PET-OMAD-S (machine-learned potential) gives NbTaW4 (Cmmm) a lowest optical phonon at the zone centre (negative if imaginary) of 139.3 cm⁻¹.
PET-MAD-S 1.6 (machine-learned potential) gives Mg₂Cu₆C (Fm3̄m) a lowest optical phonon at the zone centre (negative if imaginary) of 80.59 cm⁻¹.
PBEsol predicts that Sn₂GeSi (R3m) has a lowest optical phonon at the zone centre (negative if imaginary) of 45.29 cm⁻¹.
r2SCAN+D3(BJ) predicts that CaMgAsCl (R3̄m) (under 1.5 GPa) has a lowest optical phonon at the zone centre (negative if imaginary) of 84.04 cm⁻¹.
r2SCAN gives PdAgO2 (Pmmm) (-2% biaxial strain in the (001) plane) a lowest optical phonon at the zone centre (negative if imaginary) of 109.2 cm⁻¹.
MACE-MPA-0 (machine-learned potential) predicts that Y₂RuCo₃ (R3̄m) has a lowest optical phonon at the zone centre (negative if imaginary) of 63.81 cm⁻¹.
HSE06 gives BN (boron nitride) (F4̄3m) ([110], [001] shear strain component = +2.25%) a lowest optical phonon at the zone centre (negative if imaginary) of 1051 cm⁻¹.
r2SCAN gives CaAuZn₃ (I4mm) a lowest optical phonon at the zone centre (negative if imaginary) of 68.06 cm⁻¹.
PET-MAD-S 1.6 (machine-learned potential) gives Mg3AuZn2 (P4/mmm) a lowest optical phonon at the zone centre (negative if imaginary) of 76.54 cm⁻¹.
r2SCAN predicts that HfZrCo4 (F-43m) has a lowest optical phonon at the zone centre (negative if imaginary) of 117.4 cm⁻¹.
SevenNet-l3i5 (machine-learned potential) predicts that Co₃Si (Pm3̄m) (+1.5% (111) biaxial strain, out-of-plane dimension fixed) has a lowest optical phonon at the zone centre (negative if imaginary) of 147.4 cm⁻¹.
PBEsol+D3(BJ) gives AgGaTe2 (I-42d) a lowest optical phonon at the zone centre (negative if imaginary) of 25.29 cm⁻¹.
PBEsol gives SrCo₂GeP (I4mm) a lowest optical phonon at the zone centre (negative if imaginary) of 129.0 cm⁻¹, a resistivity from phonons at 300 K (in the basal plane) of 25.43 μΩ cm, a resistivity from phonons at 300 K (along c) of 29.61 μΩ cm, an electron-phonon coupling constant λ of 0.308 and an electrons' mean free path at 300 K of 6.219 nm.
PBEsol gives Sc2S3 (R-3c) (-0.8% biaxial strain in the (11-20) plane) a lowest optical phonon at the zone centre (negative if imaginary) of 104.8 cm⁻¹, a mean electronic relative permittivity of 8.805 and a long-wavelength refractive index (mean over directions) of 2.967.
HSE06 predicts that InSnSb (F4̄3m) (at the lattice parameters of InSnBi) has a lowest optical phonon at the zone centre (negative if imaginary) of 66.30 cm⁻¹.
MEAM (force field) gives PdAl (P2₁3) a lowest optical phonon at the zone centre (negative if imaginary) of 92.67 cm⁻¹.
r2SCAN+D3(BJ) predicts that TeS₂ (tellurium disulfide) (R3̄m) (biaxial ε_∥ = -3%, (0001) plane) has a lowest optical phonon at the zone centre (negative if imaginary) of 75.99 cm⁻¹.
LDA gives RbCO₃ (R3̄c) (biaxial ε_∥ = -3.6%, (112̄0) plane) a lowest optical phonon at the zone centre (negative if imaginary) of -52.02 cm⁻¹.
SevenNet-l3i5 (machine-learned potential) predicts that ZrV2C2 (Immm) has a lowest optical phonon at the zone centre (negative if imaginary) of 132.8 cm⁻¹.
MACE-MPA-0 (machine-learned potential) predicts that HfMo₅Ge₂ (P4̄m2) has a lowest optical phonon at the zone centre (negative if imaginary) of 113.7 cm⁻¹.
PBEsol gives CuAu2In (P4/mmm) a lowest optical phonon at the zone centre (negative if imaginary) of 50.19 cm⁻¹, a resistivity from phonons at 300 K (in the basal plane) of 10.51 μΩ cm, a resistivity from phonons at 300 K (along c) of 10.04 μΩ cm, an electron-phonon coupling constant λ of 0.559 and an electrons' mean free path at 300 K of 9.033 nm.
HISS predicts that YLi₄Ag (F4̄3m) has a lowest optical phonon at the zone centre (negative if imaginary) of 72.05 cm⁻¹.
HSE06 gives Mg3Se2Te (Imm2) a lowest optical phonon at the zone centre (negative if imaginary) of 62.47 cm⁻¹.
PBEsol gives YLaIrZn (F4̄3m) a lowest optical phonon at the zone centre (negative if imaginary) of 58.72 cm⁻¹, an electron-phonon coupling constant λ of 0.541 and an electrons' mean free path at 300 K of 4.551 nm.